Calculated properties

- Rb2PbO3 (Cmc21): hybrid DFT (HSE06) calculated bandgap energy 2.74 eV
- La₂ZnO₄ (Pnma, #62): r2SCAN's bands fitted to HSE06's (with spin-orbit coupling) E_g of the adopted band structure in HSE06 with spin-orbit interaction 4.36 eV
- Sc₈GaS₄ (I4/m, #87): DFT (r2SCAN) V/N 20.1 Å³/atom
- Ag₄Au₃ (Immm, #71): Eliashberg theory (on r2SCAN's linear response, with PBEsol's spin-orbit correction) γ (r2SCAN, with SOC correction if any) 5.18 mJ/(mol K²), r2SCAN superconducting critical temperature from the anisotropic Eliashberg equations with any spin–orbit coupling (SOC) correction applied 0.0 K, electron-phonon coupling parameter λ_el-ph 0.18, r2SCAN-based isotropic Migdal–Eliashberg critical temperature corrected for spin-orbit interaction where applicable 0.0 K, r2SCAN λ⟨ω²⟩ with spin-orbit correction where applied 24 meV², ω_ln 9.9 meV
- Cu2Ga2Se3S (C2), temperature: 300: hybrid DFT (HSE06) component of the lattice thermal conductivity tensor along c at room temperature (DFT-HSE06, BTE) 5.70 W/m·K
- Pt₅Ag₇ (Pm, #6): vdW-DF3-opt2 calculated bandgap energy 0.00 eV
- Fe₅Ir₄ (I4/mmm, #139): DFT (r2SCAN) E_form -0.05 eV atom⁻¹
- Cs₂NdP₅O₁₅ (Cc, #9), (1 1 1̄) slab: DFT (r2SCAN) surface energy γ 0.55 J m⁻²
- Ti₁₃Ni₂ (P1̄, #2): r2SCAN+rVV10, for the best-conducting or the mean polarisation first plasmon energy E_p (best-conducting or mean polarisation) 16.94 eV
- Er₄O₄S₃ (Amm2, #38): r2SCAN+rVV10 bulk modulus 113 GPa
- chalcopyrite LiInTe2 (I-42d): hybrid DFT (HSE06) E_form -0.77 eV atom⁻¹
- CaBeP (P6₃/mmc, #194): G0W0@r2SCAN (remark: a lower bound) inelastic lifetime τ of 2 eV holes in the G0W0 approximation 32.9 fs, hole IMFP at 2 eV (G0W0) 13.4 nm
- Sb2O2Se (I4/mmm): hybrid DFT (HSE06) calculated min. direct gap 1.55 eV, calculated fundamental gap including spin–orbit effects 0.53 eV
- Ba₃FeMoO₇ (I4mm, #107): r2SCAN+U (remark: without LO-TO splitting) top zone-centre optical mode 761 cm-1
- wurtz-stannite Cu₂MgSiSe₄: hybrid DFT (HSE06) aa component of the lattice thermal conductivity tensor at room temperature (phonon Boltzmann equation, DFT-HSE06) 3.57 W/m·K, lattice thermal conductivity κ_b at room temperature from HSE06 BTE calculations 2.80 W/m·K, component of the lattice thermal conductivity tensor along c at room temperature (DFT-HSE06, BTE) 3.45 W/m·K, phonon mean free path at which the normalized cumulative κ_L reaches 0.5 (BTE with HSE06, T = 300 K) 124.1 nm, κ_L,avg (300 K, isotopically pure, BTE, HSE06) 3.34 W/m·K, HSE06 four-phonon scattering fraction for heat-carrying modes at room temperature 14.9 %
- Sn₃Te₄ (R3̄m, #166): r2SCAN+rVV10 ħω_p,a 3.43 eV, intraband plasma frequency for b-axis polarisation 3.43 eV, c-axis plasma frequency 2.93 eV, largest plasma energy ħω_p along any direction 3.43 eV